Calculated properties

Sc2RuPd in P4/mmm, (110) slab, film thickness 4.6 Å by DFT (PBEsol) => electronic density of states near the Fermi level (within about 0.2 eV) 0.535 states/eV per atom
W2Mo in I4/mmm, (101) slab, film thickness 11.9 Å by DFT (PBEsol) => electronic density of states near the Fermi level (within about 0.2 eV) 0.767 states/eV per atom
Y2IrNi in Amm2, (010) slab, film thickness 3.9 Å by HSE12s => electronic density of states near the Fermi level (within about 0.2 eV) 0.508 states/eV per atom
MgScAu2Si2 in P-6m2 by HSEsol+SOC => electronic density of states near the Fermi level (within about 0.2 eV) 0.258 states/eV per atom